DFT results

tetragonal NaTaSO2 (space group P4/mmm, no. 123) (-1% biaxial strain in the (110) plane) was studied in GW (G₀W₀@PBE), where its calculated direct band gap equals 2.277 eV. Within DFT-PBE, hexagonal ordered Ge1.5Sn1.5N4 (space group P-6, no. 174) (-2.4% biaxial strain in the (0001) plane) is found to have a calculated direct band gap of 0.763 eV. Experiment gives MgO (rock-salt, Fm-3m) a band gap of 7.8 eV (approximate). Within DFT-PBEsol, wurtzite MgO is found to have a calculated direct band gap of 3.383 eV. Sr2ZrSnO6 (space group P4/m) was studied in AM05, where its calculated direct band gap equals 3.891 eV. As measured, SrTiO3 (cubic perovskite) has a smallest direct gap of 3.75 eV (298 K, Gamma-Gamma). orthorhombic SrTiO3 (strontium titanium oxide) (space group Amm2, no. 38) was studied in GLLB-SC, where its calculated direct band gap equals 4.479 eV. Within HSE03, trigonal W2Mo2S3Se5 (space group P3m1, no. 156) is found to have a calculated direct band gap of 1.247 eV. monoclinic Na5Sb5P6H2 (space group Cm, no. 8) was studied in DFT-PBE, where its calculated direct band gap equals 0.765 eV. Within BLYP, a sheet of Zr2S2SeTe (+3% biaxial strain in its plane) is found to have a calculated direct band gap of 0.472 eV. Experimentally, ZnO (adamantine, P63mc) has a band gap of 3.3 eV (300 K). Within RPBE, rock-salt ZnO (space group Fm-3m, no. 225) is found to have a calculated direct band gap of 1.850 eV. Within HSE06@PBE, hexagonal NaNbS2 (sodium niobium sulfide) (space group P6_3/mmc, no. 194) is found to have a calculated direct band gap of 1.836 eV. Within DFT-PBE, rhombohedral ordered Sc0.5In0.5N (space group R-3m, no. 166) (-0.5% biaxial strain in the (0001) plane) is found to have a calculated direct band gap of 1.383 eV. Cu2BrI (space group P3m1) was studied in HSE03, where its calculated direct band gap equals 1.982 eV.